DFT results

Q: What does ωB97M-V//ωB97X-D3(BJ) give for gaseous MnH (name: manganese monohydride) (remark: a ground state's spin is unsure)?
A: The weight of Mn-centered 4s orbitals in the vertical-ionization hole orbital is 46 %, the weight of H-centered 1s orbitals in the vertical-ionization hole orbital is 34 %, the vacated-MO fraction outside the free atoms' occupied AO shells (vertical ionization) is 19 % and the RMS radius of the orbital vacated by vertical ionization is 1.9 Å.